At the PBEsol on HSE06 geometries level, a defect pair of a lithium dopant on an aluminum site and a scandium dopant on an aluminum site (Li<sub>Al</sub>–Sc<sub>Al</sub>) in wurtzite aluminium nitride [P6<sub>3</sub>mc, no. 186] (charge +1, spin 3/2, about Cs symmetry, nucleus: Sc with 4 N at 2.03 to 2.08 Å, part of the defect, 3.02 Å from the atom with the most spin) (remark: not checked against measurements) shows a ⁴⁵Sc quadrupolar coupling constant C<sub>Q</sub> of -8.66 MHz.
According to PBEsol on HSE06 geometries, a defect pair of a fluorine dopant on an oxygen site and a scandium dopant on a hafnium site (F<sub>O</sub>–Sc<sub>Hf</sub>) in ferroelectric orthorhombic hafnium(IV) oxide (charge -1, spin 1/2, on the O site with 3 Hf at a mean 2.10 Å, about C1 symmetry, nucleus: Sc with 6 O at 2.11 to 2.36 Å and 1 F at 2.14 Å, part of the defect, 3.89 Å from the atom with the most spin) (remark: not checked against measurements; this charge is never the stable one; the electron may be partly the host's own) has a ⁴⁵Sc quadrupolar coupling constant C<sub>Q</sub> of 13.2 MHz.